Computed values

formula; symmetry; system; theory; shortest distance between the two Al atoms [Å]
Nb9AlB17; C2/m; far configuration; DFT (r2SCAN); 3.610
Ca2Sc2AlZn7; Cmm2; close pair; DFT (r2SCAN); 2.719
Rh3Al2Pt22; Fmm2; intermediate pair configuration; DFT (r2SCAN); 3.893
Cd4AlZn7S12; Cm; near configuration; DFT (r2SCAN); 3.889
Zr2AlFe7Au2; Pm; far configuration; DFT (r2SCAN); 4.939
AlFe9Si6; C2/m; far configuration; DFT (r2SCAN); 3.572
AlZn5SeTe5; Aem2; intermediate pair configuration; DFT (r2SCAN); 5.966
Cd9Al2Zn13O24; P3; far configuration; DFT (r2SCAN); 6.003